Calculated properties

PdAu3 in Pmm2, neutral Pd-on-Au antisite (site 2 of 3), 32-atom cell, Au-rich by DFT-PBEsol → defect formation energy 0.15 eV
MnRbI3 in P-1, No. 2, neutral I-site vacancy (V_I) (2-fold site), relative to the pure elements, supercell of 30 atoms by hybrid DFT (HSE06) (remark: doubtful: it includes the strain energy of another functional's geometry) → defect formation energy 3.00 eV